Simulation summary

RPA+rSE@PBEsol//r²SCAN+rVV10 predicts that Mo(CO)6 adsorbed on dried amorphous SiO2, with strained, exposed Si and 1.4 free OH per nm² (coverage 0.69 per nm², intact) (remark: not checked against measurements; one small patch, and a learned potential made the glass; the surface is metastable, as it has a lower form) has an adsorption energy, defined as E(adsorbate/surface) − E(surface) − E(free adsorbate) of -0.61 eV.